Simulation summary

## TiN(111), with a full layer of O in the places of the next N, and H on one O in three versus methylated amorphous SiO2 (a model of SiOCH), with 2.8 Si-CH3 and 1.4 OH per nm², initial uptake of bis(ethylcyclopentadienyl)ruthenium after the inhibitor butylphosphonic acid (100 Pa; a layer with a one-molecule gap in each cell wherever it stays, which leaves SiOCH with none), under 10 Pa of precursor
transition-state theory on rev-vdW-DF2//r2SCAN+rVV10 (no better than guessing on published processes) results
remark: this method missed its lab check on sticking probabilities; first steps on ideal surfaces, not a film's selectivity; one patch of a glass that a learned potential made; the slab may have a lower form; this approach missed its lab check on selectivity; uptake on SiOCH may be too high; uptake on oxidised TiN is rough
base-10 logarithm of the oxidized-TiN-to-SiOCH uptake rate ratio at 250 °C: 2.3
base-10 logarithm of the oxidized-TiN-to-SiOCH uptake rate ratio at 350 °C: 1.3